Calculated properties

La2CoPdGe4Si2 (No. 99), superlattice, 1/1 stacking; WC (remark: doubtful: it includes the strain energy of another functional's geometry); enthalpy of formation: -0.71 eV/atom
FeCo2Zn (No. 225); DFT (PBEsol); enthalpy of formation: -0.04 eV/atom
WNbS4 (No. 187); DFT-LDA (remark: doubtful: it includes the strain energy of another functional's geometry); enthalpy of formation: -1.11 eV/atom
ScHfRuCo (P4mm); TM (remark: doubtful: it includes the strain energy of another functional's geometry); enthalpy of formation: -0.55 eV/atom
Pd2AlGa (No. 123), superlattice, 1/1 stacking; PET-OMat-S (machine-learned potential); enthalpy of formation: -0.71 eV/atom
NbMo2Al (No. 123); r2SCAN meta-GGA; enthalpy of formation: -0.09 eV/atom
tetragonal scheelite BiVO4; HSE06 hybrid DFT; enthalpy of formation: -2.00 eV/atom
MgYCuP2 (No. 156); RPA@r2SCAN; enthalpy of formation: -1.07 eV/atom